{"formula": "bond cleavage in isolated FeI₂(CO)₃⁻ giving FeI₂(CO)₂⁻ + CO", "xc": "ωB97M-V//ωB97X-D3(BJ)", "remark": "not checked against measurements", "dissociation energy (T = 0 K) [eV]": 0.50}